{"compound": "CoPtCu5 intermetallic", "space_group": "R3m", "system": "(0001)-plane biaxial strain: -2.4%", "method": "r2SCAN", "lattice parameter along the a axis [Å]": 2.529, "c [Å]": 44.71, "density [g/cm³]": 11.50, "mean nearest-neighbour distance [Å]": 2.524, "smallest first-neighbour distance of cobalt [Å]": 2.529, "maximum first-shell Co–neighbour separation r_max [Å]": 2.546}
{"compound": "Fe2P-type Pd2Si", "system": "(11-20)-plane biaxial strain: -1%", "lab value": "unstrained Pd2Si (C22 type, P-62m): a = 6.49, c = 3.45 Å; unstrained Pd2Si (P-62m): density = 9.6 g/cm³", "method": "r2SCAN", "lattice parameter along the a axis [Å]": 6.446, "c [Å]": 3.466, "density [g/cm³]": 9.505, "mean nearest-neighbour distance [Å]": 2.458, "smallest first-neighbour distance of palladium [Å]": 2.405, "maximum first-shell Pd–neighbour separation r_max [Å]": 2.849}